{"compound": "GeSe in non-crystalline form", "system": "reaction Ge-Se + HCl → Ge-Cl + H-Se of one molecule with one Ge-Se bond, at one 2.4 Å bond picked as typical, with the attacked Ge bonded to 4 Se, and the leaving Se to 2 Ge at an angle of 98° to the bond", "method": "rev-vdW-DF2 on r²SCAN+rVV10 geometries", "remark": "not checked against measurements; a learned potential made the glass", "energy of the molecule beside the bond before it reacts (relative to the free gas and the empty glass) [eV]": 0.20}
{"compound": "phosphorus-doped oxide (PSG) with 1 P per 8 Si (Si₃₂P₄O₇₄ cell)", "system": "reaction P-O + H2S → P-SH + H-O of one molecule with one P-O bond, at one 1.58 Å bond picked for a low transition state, with the attacked P bonded to 4 O, and the leaving O to 1 P and 1 Si at an angle of 143° to the bond", "method": "PBE0-D3(BJ) on r²SCAN+rVV10 geometries", "remark": "not checked against measurements; the glass is a bond-switching model", "energy of the molecule beside the bond before it reacts (relative to the free gas and the empty glass) [eV]": -0.46}
{"compound": "Si₄O₅N₂ in non-crystalline form", "system": "reaction Si-O + H2 → Si-H + H-O of one molecule with one Si-O bond, at one 1.63 Å bond picked as typical, with the attacked Si bonded to 2 O and 2 N, and the leaving O to 2 Si at an angle of 152° to the bond", "method": "PBE0-D3(BJ) on r²SCAN+rVV10 geometries", "remark": "not checked against measurements; a learned potential made the glass", "energy of the molecule beside the bond before it reacts (relative to the free gas and the empty glass) [eV]": -0.17}
{"compound": "amorphous SiOCN with 11 at.% H (Si₄₀O₄₀N₁₈C₁₀H₁₄ model)", "system": "reaction Si-C + HCl → Si-Cl + H-C of one molecule with one Si-C bond, at one 2.03 Å bond picked for a low transition state, with the attacked Si bonded to 1 O, 1 N and 2 C, and the leaving C to 4 Si at angles of 99°, 115° and 116° to the bond", "method": "r²SCAN on r²SCAN+rVV10 geometries", "remark": "not checked against measurements; the glass is a bond-switching model", "energy of the molecule beside the bond before it reacts (relative to the free gas and the empty glass) [eV]": -0.29}
{"compound": "GeO₂ in non-crystalline form", "system": "reaction Ge-O + NH3 → Ge-NH2 + H-O of one molecule with one Ge-O bond, at one 1.76 Å bond picked as typical, with the attacked Ge bonded to O at 1.74, O at 1.75, O at 1.76 and O at 1.77 Å, and the leaving O to 2 Ge at an angle of 126° to the bond", "method": "PBE0-D3(BJ) on r²SCAN+rVV10 geometries", "remark": "not checked against measurements; a learned potential made the glass; other bonds change too", "energy of the molecule beside the bond before it reacts (relative to the free gas and the empty glass) [eV]": -0.90}
{"compound": "ZnSnO₃ in non-crystalline form", "system": "reaction Zn-O + NH3 → Zn-NH2 + H-O of one molecule with one Zn-O bond, at one 2.09 Å bond picked as typical, with the attacked Zn bonded to 4 O, and the leaving O to 2 Sn and 1 Zn at angles of 95° and 140° to the bond", "method": "rev-vdW-DF2 on r²SCAN+rVV10 geometries", "remark": "not checked against measurements; a learned potential made the glass; other bonds change too; the search is unsure in glasses with a metal", "energy of the molecule beside the bond before it reacts (relative to the free gas and the empty glass) [eV]": 1.46}